Computed values

crystal	case	functional	remark	result
OH-terminated α-cristobalite SiO2(101) with 4.9 single Si-OH groups per nm²	band of the torsion of OH bonded to B (mixed with the skeletal bend at B bonded to three O; the lower in wavenumber of 2 such; 2 modes per cell) at the reacting site before the step B-O-H* + Hf(NMe2)4 → B-O-Hf(NMe2)3* + HNMe2 (earlier: BCl3 binds at O-H and loses Cl as HCl, then H2O replaces the grafted group's Cl with OH, releasing HCl (twice)), slab model with a cell area of 1.6 nm²	r2SCAN+rVV10	such values missed their lab check in r2SCAN+rVV10; less sure, as it couples to atoms that were held	minimum harmonic wavenumber among the band's modes 491 cm-1; ω_harm (highest mode of the band) 511 cm-1; harmonic infrared absorption frequency for surface-normal polarisation 498 cm-1; harmonic wavenumber for an electric field parallel to the surface 506 cm-1
AlN(10-10), with one NH2 on each top Al and one H on each top N	band of the rock of CH3 bonded to N (mixed with the rock of CH3 bonded to C; the higher in wavenumber of 2 such; 3 modes per cell) at the reacting site after the step N-H* + Hf(NEtMe)4 → N-Hf(NEtMe)3* + HNEtMe, 0.9 nm² cell	r2SCAN+rVV10	noisy force constants; the product may have lower forms	minimum harmonic wavenumber among the band's modes 1215 cm-1; ω_harm (highest mode of the band) 1240 cm-1
adsorbate-free Cu(111)	band of the bend of CH bonded to two C and Cu (mixed with the C-C stretch of CH bonded to two C and Cu; C-C stretch of CH bonded to two C; the highest in wavenumber of 8 such; 2 modes per cell) at the reacting site after the step RuCp2 → Ru(C5H5)* + C5H5*, slab model with a cell area of 0.9 nm²	r2SCAN+rVV10	such values missed their lab check in r2SCAN+rVV10; the product may have lower forms	minimum harmonic wavenumber among the band's modes 1408 cm-1; ω_harm (highest mode of the band) 1420 cm-1
hydroxylated alpha-Al2O3 (0001) carrying 15.3 × 10¹⁴ bridging OH/cm²	band of the antisymmetric Si-C stretch of CH3 bonded to Si (mixed with the Al-O stretch of OH bonded to two Al; rock of CH3 bonded to Si; 2 modes per cell) at the reacting site before the step O-SiMe3* + TiCl4 → O-TiCl3* + SiMe3Cl (earlier: SiMe3(NMe2) binds at O-H and loses NMe2 as HNMe2), slab model with a cell area of 1.4 nm²	r2SCAN+rVV10	such values missed their lab check in r2SCAN+rVV10	minimum harmonic wavenumber among the band's modes 660 cm-1; ω_harm (highest mode of the band) 667 cm-1; harmonic infrared absorption frequency for surface-normal polarisation 661 cm-1; harmonic wavenumber for an electric field parallel to the surface 666 cm-1
Si(110) surface with all other sites capped by H	band of the antisymmetric deformation of GeH3 bonded to Si (4 modes per cell) at the reacting site after the step Ge2H6(g) → GeH3* + GeH3* (at two top atoms that face each other across a trough (bare Si and bare Si)), slab model with a cell area of 1.3 nm²	r2SCAN+rVV10	the product may have lower forms	minimum harmonic wavenumber among the band's modes 860 cm-1; ω_harm (highest mode of the band) 895 cm-1
fluorinated wurtzite ZnO(10-10), with 11.9 F per nm²	band of the antisymmetric Zn-F stretch of F bonded to two Zn (mixed with the antisymmetric Zn-O stretch of O bonded to four Zn; antisymmetric Zn-F stretch of F bonded to three Zn; 9 modes per cell), 1.3 nm² cell	r2SCAN+rVV10	such values missed their lab check in r2SCAN+rVV10	minimum harmonic wavenumber among the band's modes 400 cm-1; ω_harm (highest mode of the band) 489 cm-1
O/Ru(0001) at θ = 1/4 ML, hcp hollow sites, (2×2)	band of the antisymmetric deformation of CH3 bonded to N (mixed with the umbrella of CH3 bonded to N; the higher in wavenumber of 2 such; 15 modes per cell) at the reacting site after the step Ti(NMe2)4 → Ti(NMe2)3* + NMe2*, slab model with a cell area of 1.0 nm²	r2SCAN+rVV10	such values missed their lab check in r2SCAN+rVV10; the product may have lower forms	minimum harmonic wavenumber among the band's modes 1416 cm-1; ω_harm (highest mode of the band) 1508 cm-1
β-Si3N4(10-10) (NH2: 4.5 nm⁻², NH: 4.5 nm⁻²)	band of the symmetric N-H stretch of NH2 bonded to Si (2 modes per cell) at the reacting site after the step N-H* + HfCl4 → N-HfCl3* + HCl, slab model with a cell area of 1.3 nm²	r2SCAN+rVV10	such values missed their lab check in r2SCAN+rVV10; the product may have lower forms	minimum harmonic wavenumber among the band's modes 3511 cm-1; ω_harm (highest mode of the band) 3517 cm-1
hydroxylated m-HfO2(-111) with 2.3 terminal and 2.3 bridging OH groups per nm²	band of the bend of OH bonded to two Hf (the higher in wavenumber of 2 such; 2 modes per cell) at the reacting site before the step O-H* + SiH3(NSi2H6) → O-SiH3* + disilazane, slab model with a cell area of 1.3 nm²	r2SCAN+rVV10	such values missed their lab check in r2SCAN+rVV10	minimum harmonic wavenumber among the band's modes 1081 cm-1; ω_harm (highest mode of the band) 1089 cm-1
p(2×2)-O on Ir(111) at a quarter monolayer in fcc hollows	band of the bend of CH bonded to two C and Pt (mixed with the rock of CH3 bonded to Pt; the 6th highest in wavenumber of 6 such; 3 modes per cell) at the reacting site after the step Pt(MeCp)Me3 → C9H15Pt* + H* (Pt(MeCp)Me3 dissociates at a C-H bond of the ring's methyl), slab model with a cell area of 1.0 nm²	r2SCAN+rVV10	such values missed their lab check in r2SCAN+rVV10; the product may have lower forms	minimum harmonic wavenumber among the band's modes 821 cm-1; ω_harm (highest mode of the band) 861 cm-1
adsorbate-free Mo(110)	band of the bend of CH bonded to two C and two Mo (mixed with the bend of CH bonded to two C and Mo; C-C stretch of CH bonded to two C and Mo; the 4th highest in wavenumber of 7 such; 2 modes per cell) at the reacting site after the step RuCp2 → Ru(C5H5)* + C5H5*, slab model with a cell area of 1.1 nm²	r2SCAN+rVV10	such values missed their lab check in r2SCAN+rVV10; the product may have lower forms	minimum harmonic wavenumber among the band's modes 1033 cm-1; ω_harm (highest mode of the band) 1054 cm-1
diamond(111), with one H on each top C atom	band of the C-H stretch of CH bonded to three C (16 modes per cell), 0.9 nm² cell	r2SCAN+rVV10	-	minimum harmonic wavenumber among the band's modes 2915 cm-1; ω_harm (highest mode of the band) 2949 cm-1